DFT results

| formula | case | theory | remark | result |
|---|---|---|---|---|
| elementary step Ru(cyclo[CCHCHCHCHCH])(ads) → Ru(ads) + cyclo[CCHCHCHCHCH](ads) on the Ru(10-15) surface | - | harmonic transition-state theory on optB88-vdW//rev-vdW-DF2 | the same calculation in rev-vdW-DF2 missed its lab check on barriers; an adsorbate's ring lies on the surface, and has nearly left its metal; no saddle, and the path may rise further | log10(k_1/s⁻¹), forward step, T = 200 °C 9.4; log10(k_1/s⁻¹), forward step, T = 300 °C 9.9; log10(k_1/s⁻¹), forward step, T = 400 °C 10.3 |
| the reaction HCHO* → CH2* + O* on Mo(110) precovered with 2.9 (CH3)3CN per nm² | 1.75 nm² cell | harmonic transition-state theory on r2SCAN+rVV10//rev-vdW-DF2 | the same calculation in rev-vdW-DF2 missed its lab check on clean surfaces' barriers | log10(k_1/s⁻¹), forward step, T = 200 °C 8.6; log10(k_1/s⁻¹), forward step, T = 300 °C 9.5; log10(k_1/s⁻¹), forward step, T = 400 °C 10.0; log10 of the reverse rate coefficient in s⁻¹ per surface site at 300 °C, for unit coverages of the reacting species -8.0 |
| splitting of chemisorbed CH3F into adsorbed CH3 and a fluorine adatom on Al-terminated Ni2Al3(10-11) | - | harmonic transition-state theory on rev-vdW-DF2 | this method missed its lab check on barriers; a structure isn't fully relaxed | log10(k_1/s⁻¹), forward step, T = 200 °C 10.7; log10(k_1/s⁻¹), forward step, T = 300 °C 11.2; log10(k_1/s⁻¹), forward step, T = 400 °C 11.5; log10 of the reverse rate coefficient in s⁻¹ per surface site at 300 °C, for unit coverages of the reacting species -15.4; log10 of the reaction probability per gas-surface collision at 300 °C -0.7 |
| boron-assisted abstraction RhF6* + B* → RhF5* + BF* on Rh(111) precovered with 23.8 B per nm² | surface cell area 1.01 nm² | harmonic transition-state theory on rev-vdW-DF2 | this method missed its lab check on clean surfaces' barriers; the surface itself rearranges; the layer rearranges into a lower form than its reference; an adsorbed state may be short-lived; the layer has a lower arrangement that the search missed; the barrier may be too high, as the path starts above the reactants' lowest state; only an estimate, as no saddle converged; may be too fast, as any rise to the separated fragments isn't counted; further bonds break past the saddle | log₁₀(k_1/s⁻¹), forward step, per site with θ = 1 for each adsorbed reactant, T = 200 °C -6.8; log₁₀(k_1/s⁻¹), forward step, per site with θ = 1 for each adsorbed reactant, T = 300 °C -3.3; log₁₀(k_1/s⁻¹), forward step, per site with θ = 1 for each adsorbed reactant, T = 400 °C -0.8 |
| surface reaction NiCl2* + H* → NiCl* + HCl* on an Ni/Si-terminated NiSi(111) slab precovered with 2.6 H adatoms per nm² | surface cell area 1.16 nm² | harmonic transition-state theory on RPBE//rev-vdW-DF2 | the layer rearranges into a higher form than its reference, and a lower one may exist; it may split as it lands; the barrier may be too low, as DFT didn't follow the whole path | log₁₀(k_1/s⁻¹), forward step, per site with θ = 1 for each adsorbed reactant, T = 200 °C 2.9; log₁₀(k_1/s⁻¹), forward step, per site with θ = 1 for each adsorbed reactant, T = 300 °C 4.8; log₁₀(k_1/s⁻¹), forward step, per site with θ = 1 for each adsorbed reactant, T = 400 °C 6.1 |
| Mo(N(CH3)2)3(NH3)* → Mo(N(CH3)2)3(NH2)* + H* on Mo/N-terminated β-Mo2N(001) | - | harmonic transition-state theory on optB88-vdW//rev-vdW-DF2 | the same calculation in rev-vdW-DF2 missed its lab check on barriers; the barrier may be too low, as DFT didn't follow the whole path | log10(k_1/s⁻¹), forward step, T = 200 °C 1.5; log10(k_1/s⁻¹), forward step, T = 300 °C 3.3; log10(k_1/s⁻¹), forward step, T = 400 °C 4.6; log10 of the reverse rate coefficient in s⁻¹ per surface site at 300 °C, for unit coverages of the reacting species -6.2 |
| reaction NiCp(NO)* + H* → Ni(NO)* + CpH* on Ni-terminated δ-Ni2Si(100) (axes b < a < c) | - | harmonic transition-state theory on rev-vdW-DF2 | this method missed its lab check on barriers; an adsorbate's ring lies on the surface, and has nearly left its metal; the saddle is only one stage's, and another may be higher; DFT didn't follow the whole path | log₁₀(k_1/s⁻¹), forward step, per site with θ = 1 for each adsorbed reactant, T = 200 °C 6.6; log₁₀(k_1/s⁻¹), forward step, per site with θ = 1 for each adsorbed reactant, T = 300 °C 7.6; log₁₀(k_1/s⁻¹), forward step, per site with θ = 1 for each adsorbed reactant, T = 400 °C 8.4 |
| reaction Al(C2H5)2(acac)* → Al(C2H5)2* + acac* on Al/Cu-terminated θ-CuAl2(101) | acac: acetylacetonate | harmonic transition-state theory on optB88-vdW//rev-vdW-DF2 | the same calculation in rev-vdW-DF2 missed its lab check on barriers; the barrier may be far too high, as the path may not begin at the reactant's lowest pose; DFT didn't follow the whole path | log10(k_1/s⁻¹), forward step, T = 200 °C 6.1; log10(k_1/s⁻¹), forward step, T = 300 °C 7.5; log10(k_1/s⁻¹), forward step, T = 400 °C 8.5; log10 of the reverse rate coefficient in s⁻¹ per surface site at 300 °C, for unit coverages of the reacting species 7.8; log10 of the reaction probability per gas-surface collision at 300 °C -1.0 |
| the reaction Al(EtCp)Cl2* → AlCl2* + (EtCp)* on Al/Ir-terminated IrAl(110) | - | harmonic transition-state theory on optB88-vdW//rev-vdW-DF2 | the same calculation in rev-vdW-DF2 missed its lab check on barriers; an adsorbate's ring lies on the surface, and has nearly left its metal | log10(k_1/s⁻¹), forward step, T = 200 °C 8.0; log10(k_1/s⁻¹), forward step, T = 300 °C 9.1; log10(k_1/s⁻¹), forward step, T = 400 °C 9.8 |
| RhCl3* → RhCl2* + Cl* on H-precovered Al/Rh-terminated RhAl(110) (11.9 H/nm²) | surface cell area 1.01 nm² | harmonic transition-state theory on RPBE//rev-vdW-DF2 | it may split as it lands; may be too fast, as any rise to the separated fragments isn't counted | log10(k_1/s⁻¹), forward step, T = 200 °C 8.5; log10(k_1/s⁻¹), forward step, T = 300 °C 9.3; log10(k_1/s⁻¹), forward step, T = 400 °C 9.8 |
| HCHO(a) → HCO(a) + H(a) on the Ir(100) facet | - | harmonic transition-state theory on rev-vdW-DF2 | this method missed its lab check on barriers | log10(k_1/s⁻¹), forward step, T = 200 °C 13.0; log10(k_1/s⁻¹), forward step, T = 300 °C 13.1; log10(k_1/s⁻¹), forward step, T = 400 °C 13.1; log10 of the reverse rate coefficient in s⁻¹ per surface site at 300 °C, for unit coverages of the reacting species 5.9; log10 of the reaction probability per gas-surface collision at 300 °C 0.0 |
| surface reaction Co(tmeda)Cl2(a) + SiI3(a) → Co(tmeda)Cl(a) + SiClI3(a) on a slab of Co/Si-terminated CoSi2(110) | tmeda: tetramethylethylenediamine | harmonic transition-state theory on rev-vdW-DF2 | this method missed its lab check on barriers; close to its periodic image, so may depend on the cell's size; only an estimate, as no saddle converged | log₁₀(k_1/s⁻¹), forward step, per site with θ = 1 for each adsorbed reactant, T = 200 °C 4.7; log₁₀(k_1/s⁻¹), forward step, per site with θ = 1 for each adsorbed reactant, T = 300 °C 6.2; log₁₀(k_1/s⁻¹), forward step, per site with θ = 1 for each adsorbed reactant, T = 400 °C 7.2; log10 of the reverse rate coefficient in s⁻¹ per surface site at 300 °C, for unit coverages of the reacting species 10.4 |
| reaction Ni(CH3CH(CH2)CH3)(tmeda)Cl* + H* → Ni(tmeda)Cl* + CH3CH(CH3)CH3* on Al-terminated NiAl(100) | tmeda: tetramethylethylenediamine | harmonic transition-state theory on rev-vdW-DF2 | this method missed its lab check on barriers; a lower path, on which other bonds change too, may exist; the barrier may be far too high, as the path may not begin at the reactant's lowest pose; only an estimate, as no saddle converged | log₁₀(k_1/s⁻¹), forward step, per site with θ = 1 for each adsorbed reactant, T = 200 °C -3.7; log₁₀(k_1/s⁻¹), forward step, per site with θ = 1 for each adsorbed reactant, T = 300 °C -0.7; log₁₀(k_1/s⁻¹), forward step, per site with θ = 1 for each adsorbed reactant, T = 400 °C 1.4; log10 of the reverse rate coefficient in s⁻¹ per surface site at 300 °C, for unit coverages of the reacting species -24.0 |
| CCHCHCHCO(a) → CCHCHCHC(a) + O(a) on the Pt(111) facet | - | harmonic transition-state theory on optB88-vdW//rev-vdW-DF2 | the same calculation in rev-vdW-DF2 missed its lab check on barriers | log10(k_1/s⁻¹), forward step, T = 200 °C -9.8; log10(k_1/s⁻¹), forward step, T = 300 °C -5.8; log10(k_1/s⁻¹), forward step, T = 400 °C -2.9; log10 of the reverse rate coefficient in s⁻¹ per surface site at 300 °C, for unit coverages of the reacting species -1.3 |
| the reaction Pt(CH3)2(CO)2* → Pt(CH2)(CH3)(CO)2* + H* on Si-terminated PtSi(011) (axes b < a < c) precovered with 2.5 H per nm² | 1.58 nm² cell | harmonic transition-state theory on r2SCAN+rVV10//rev-vdW-DF2 | the same calculation in rev-vdW-DF2 missed its lab check on clean surfaces' barriers; it may split as it lands; may be too fast, as any rise to the separated fragments isn't counted | log10(k_1/s⁻¹), forward step, T = 200 °C 0.0; log10(k_1/s⁻¹), forward step, T = 300 °C 2.2; log10(k_1/s⁻¹), forward step, T = 400 °C 3.8 |
| the reaction AlH(CH3)2* → Al(CH3)2* + H* on Al/Sc-terminated Al3Sc(111) precovered with 8.6 CH3 per nm² | 1.16 nm² cell | harmonic transition-state theory on optB88-vdW//rev-vdW-DF2 | the same calculation in rev-vdW-DF2 missed its lab check on clean surfaces' barriers | log10(k_1/s⁻¹), forward step, T = 200 °C 0.6; log10(k_1/s⁻¹), forward step, T = 300 °C 2.6; log10(k_1/s⁻¹), forward step, T = 400 °C 3.9; log10 of the reverse rate coefficient in s⁻¹ per surface site at 300 °C, for unit coverages of the reacting species 4.0; log10 of the reactive sticking coefficient at 300 °C, neglecting site blocking by the layer -8.4 |